crystal & space group & case & method & remark & result \\
\hline
Sn3Hg3Th2 & No. 47 & - & the Boltzmann equation for a metal (on r²SCAN's electron-phonon coupling, with PBEsol's spin-orbit correction) & - & mean free path of electrons at 300 K in r2SCAN, with any correction for spin-orbit coupling 5.1 nm; phonon-limited resistivity at 300 K in r2SCAN, with any correction for spin-orbit coupling 35.14 μΩ cm; resistivity at 300 K of a square wire 8 nm wide in r2SCAN, with any correction for spin-orbit coupling 48.4 μΩ cm; Drude lifetime of the electrons at 300 K 6.25 fs; ratio of the highest to the lowest resistivity by direction in r2SCAN, with any correction for spin-orbit coupling 1.20; phonon-limited resistivity at 300 K along the best direction in r2SCAN, with any correction for spin-orbit coupling 32.62 μΩ cm \\
TiNiGa & P-62m & - & DFT-r2SCAN & the magnetic order is undecided & largest atomic moment 0.09 μB; magnetisation 0.04 T; size of the spin polarisation at Fermi level 32 %; lead of parallel spins over the best other order 1 meV per magnetic atom \\
β-dimagnesium silicide & - & - & perturbation theory (r²SCAN) & - & electronic permittivity, as AMSET was given it 12.7 \\
ScGd3O6 & No. 148 & temperature: 300 & DFT-HSE06 & without scattering by spins & lattice thermal conductivity in its best direction at 300 K by the Boltzmann equation in HSE06 10.00 W/(m K); mean lattice thermal conductivity with one isotope of each element at 300 K by the Boltzmann equation in HSE06 9.67 W/(m K); lattice thermal conductivity along a at 300 K by the Boltzmann equation in HSE06 10.00 W/(m K); lattice thermal conductivity along b at 300 K by the Boltzmann equation in HSE06 10.00 W/(m K); lattice thermal conductivity along c at 300 K by the Boltzmann equation in HSE06 8.81 W/(m K) \\
RhFe4Ge(001) surface & No. 123 & - & DFT-r2SCAN & - & surface energy 1.3 J/m² \\
V3Cr2B6 & Cmmm & - & DFT-r2SCAN & - & volume 8 Å³ per atom \\
SmZnGe & P63/mmc & - & DFT-r2SCAN & - & formation energy -0.8 eV per atom \\
barium disulfide(10-1) surface & No. 15 & - & r²SCAN+rVV10 & - & surface energy 0.4 J/m² \\
Y2Ge5 & No. 59 & - & DFT-PBEsol & - & density 6.33 g/cm³; energy above competing phases 5 meV/atom; states at Fermi level 0.37 per eV per atom \\
TaTiGaO6 & No. 102 & - & r²SCAN with the gap of HSE06, with independent particles & - & film's extinction coefficient k at 193 nm 0.92; film's refractive index n at 193 nm 2.37 \\
ZrSnTe & P4/nmm & - & Ziman's formula (on r²SCAN's electron-phonon coupling, with PBEsol's spin-orbit correction) & - & rise of the phonon-limited resistivity with temperature at 300 K in r2SCAN, with any correction for spin-orbit coupling 0.357 % per K \\
Mo5VB4 & No. 83 & - & DFT-r2SCAN & - & bulk modulus 311 GPa \\